Calculated properties

formula; space group; case; method; result; measured
B4AlP3As2; Imm2, orthorhombic; -; DFT-r2SCAN; formation energy per atom -0.27 eV/atom; -
CO2; R-3c, rhombohedral; at p = 1 GPa; r2SCAN+D3(BJ); "threshold energy for strong absorption (10 per micrometer) 8.292 eV; R(589 nm) 5.098 %; n at 589 nm 1.583; Im(ñ) at 589 nm 0.000; n at 193 nm 1.822; Im(ñ) at 193 nm 0.000"; CO2 (solid, Pa-3) at ambient pressure: refractive index 1.41 (at 589 nm)